First-principles data

Crystal  Space group  System  Method  Remark  Result
wurtzite GaN  -  substitutional As on the N site adjacent to substitutional As on the N site (AsN–AsN), charge +2, atom: N with 4 Ga at 1.91 to 1.98 Å, 3.5 Å from the defect  PBEsol ΔSCF on r2SCAN geometries  such values missed their lab check  N 1s core-level binding energy shift from the defect-free crystal 0.79 eV
amorphous InGaZnO4 with 6.9 OH per nm²  -  N atom (bonded to 2 C and Zr, and to Ga of the surface; N-C 1.47 to 1.48 Å, N-Zr 2.26 Å, N-surface Ga 2.07 Å) of intact adsorbed ZrCp(NMe2)3, coverage 0.86 per nm²  PBEsol ΔSCF on r2SCAN+rVV10 geometries  not checked against measurements; one small patch, and a learned potential made the glass; the surface is metastable, as it has a lower form; at best metastable, as a reacted form is lower  N 1s core-level shift (CLS) referenced to N with 2 C and one Zr as bonded neighbors in an isolated ZrCp(NMe2)3 molecule 0.75 eV
Ru(0001), with a quarter layer of O in hcp hollows (2×2)  -  N atom (bonded to O, and to Ru of the surface) of intact adsorbed NO, coverage 0.99 per nm²  PBEsol ΔSCF on r2SCAN+rVV10 geometries  not checked against measurements  N 1s BE shift from N with 3 bonded H neighbors in NH<sub>3</sub> vapor (WF of the adsorbate-free surface added) 0.18 eV
α-cristobalite SiO<sub>2</sub>(101) slab with single (Q3) silanols at a coverage of 4.9 nm⁻²  -  N atom (in C9H17N2O3Zr; bonded to 2 C and Zr; accepting an H bond from O; one of 2 alike) of the adsorbed product of the step O-Zr(C5H5)(NMe2)2* + O3 → O-Zr(C5H5)(NMe2)(NMeCH2-OOOH)* (earlier: ZrCp(NMe2)3 binds at O-H and loses NMe2 as HNMe2), θ = 0.61 nm⁻²  PBEsol ΔSCF on r2SCAN+rVV10 geometries  not checked against measurements; the product may have lower forms  N 1s core-level shift (CLS) referenced to N with 2 C and one Zr as bonded neighbors in an isolated ZrCp(NMe2)3 molecule 0.74 eV
Si3N4 on GaN(1-100)  -  N atom (bonded to 3 Si at 1.74 to 1.82 Å; 4.8 Å into the amorphous Si3N4 from the interface) in a stack  PBEsol ΔSCF on HSE06 geometries  atoms' shifts narrowly missed their lab check; one small model of the interface; includes this model's interface dipole  core-level shift (CLS) of N 1s from its mean binding energy at interior sites of the GaN -0.21 eV; nitrogen 1s binding energy shift excluding final-state effects, measured from the average line inside the GaN -0.92 eV; ΔBE(N 1s) from final-state screening (vs. GaN interior average) 0.71 eV
beta-Si<sub>3</sub>N<sub>4</sub>  -  substitutional Pb on the Si site (PbSi), charge -2, atom: N with 2 Si at 1.62 Å, 1.8 Å from the defect  HSE06 ΔSCF on r2SCAN geometries  such values missed their lab check  N 1s XPS chemical shift vs. the equivalent site in the defect-free crystal -3.59 eV; N 1s core-level binding energy shift relative to the average over N sites in the perfect crystal -3.90 eV
bare TiN(100)  -  N atom (bonded to H and 2 C) of intact adsorbed imidazole, coverage 0.86 per nm²  RPBE ΔSCF on r2SCAN+rVV10 geometries  not checked against measurements; the hole is probably overscreened in this small cell; a charge-transfer final state, so the main line may lie higher  core-level N 1s binding-energy shift (relative to N bonded to H and 2 C in gaseous imidazole, after adding the adsorbate-free surface's work function) -2.28 eV
layer of SiO<sub>2</sub> on top of Si<sub>3</sub>N<sub>4</sub>  -  N atom (bonded to 3 Si at 1.68 to 1.76 Å; 3.8 Å from the defect's centre; 3.7 Å into the amorphous Si3N4 from the interface) at a Si dangling bond (backed by two N and one O) (charge -1; 0.2 Å into the amorphous Si3N4 from the interface) in a stack  r2SCAN ΔSCF on HSE06 geometries  atoms' shifts narrowly missed their lab check; one small model of the interface  defect-induced shift in the N 1s binding energy of the same atom -0.81 eV
clean monoclinic HfO<sub>2</sub>(-111) surface  -  N atom (in C4H12NSi; bonded to 2 C and Si, and to Hf of the surface) of reacted SiMe2(NMe2)2 (split into C4H12NSi (on Hf and O) and C2H6N (on Hf)), θ = 0.76 nm⁻²  HSE06 ΔSCF on r2SCAN+rVV10 geometries  not checked against measurements; other products may be lower  change in N 1s binding energy from that of N bonded to one Si and 2 C in bis(dimethylamino)dimethylsilane vapour 1.01 eV
Si(100)-(2×1), with one OH and one H on each dimer, and every OH on the same side of the row  -  N atom (in C11H24N3Zr; bonded to 2 C and Zr; accepting an H bond from O; one of 2 alike) of reacted ZrCp(NMe2)3 (turned into C11H24N3Zr (with H from the slab, on O)), coverage 0.85 per nm²  r2SCAN ΔSCF on r2SCAN+rVV10 geometries  not checked against measurements; other products may be lower  N 1s core-level shift (CLS) referenced to N with 2 C and one Zr as bonded neighbors in an isolated ZrCp(NMe2)3 molecule -0.77 eV; initial-state part of the N 1s shift (relative to N bonded to 2 C and Zr in gaseous ZrCp(NMe2)3) 0.42 eV; final-state (screening) part of the N 1s shift (relative to N bonded to 2 C and Zr in gaseous ZrCp(NMe2)3) -1.19 eV
clean (110) surface of tungsten  -  N atom (in C2H6N; bonded to 2 C, and to 2 W of the surface) of the adsorbed product of the step Ti(NMe2)4 → Ti(NMe2)3* + NMe2*, θ = 0.88 nm⁻²  PBEsol ΔSCF on r2SCAN+rVV10 geometries  not checked against measurements; the product may have lower forms  Fermi-referenced N 1s BE plus the adsorbate-free surface's work function, minus the 1s BE of nitrogen bonded to 2 C and Ti in gas-phase TDMAT 0.75 eV
wurtzite AlN  No. 186  substitutional B on the Al site adjacent to an Al vacancy (BAl–VAl), charge -3, atom: N with 3 Al at 1.78 to 1.79 Å, 2.1 Å from the defect  HSE06 ΔSCF on r2SCAN geometries  such values missed their lab check  N 1s core-level binding energy shift from the defect-free crystal -3.10 eV